Computed values

DFT-r2SCAN run on orthorhombic B6Hf3Nb2 (Cmmm) finished: plasma frequency = 4.26 eV, rms Fermi velocity = 5.66 ×10⁵ m/s, resistivity times mean free path = 16.4 ×10⁻¹⁶ Ω m², lowest plasma frequency = 2.87 eV, highest plasma frequency = 6.01 eV, resistivity times mean free path along best axis = 8.41 ×10⁻¹⁶ Ω m²
DFT-r2SCAN run on tetragonal Au2Lu2Sn (P4_2/mnm) finished: plasma frequency = 3.19 eV, rms Fermi velocity = 5.65 ×10⁵ m/s, resistivity times mean free path = 30.3 ×10⁻¹⁶ Ω m², lowest plasma frequency = 2.82 eV, highest plasma frequency = 3.83 eV, resistivity times mean free path along best axis = 19.9 ×10⁻¹⁶ Ω m²
DFT-r2SCAN run on orthorhombic B6TaV4 (Cmmm) finished: plasma frequency = 4.17 eV, rms Fermi velocity = 4.32 ×10⁵ m/s, resistivity times mean free path = 13.0 ×10⁻¹⁶ Ω m², lowest plasma frequency = 3.73 eV, highest plasma frequency = 4.59 eV, resistivity times mean free path along best axis = 11.5 ×10⁻¹⁶ Ω m²
DFT-r2SCAN run on rhombohedral Eu3Pd2 (R-3) finished: plasma frequency = 1.88 eV, rms Fermi velocity = 2.19 ×10⁵ m/s, resistivity times mean free path = 35.0 ×10⁻¹⁶ Ω m², lowest plasma frequency = 1.75 eV, highest plasma frequency = 2.10 eV, resistivity times mean free path along best axis = 29.7 ×10⁻¹⁶ Ω m²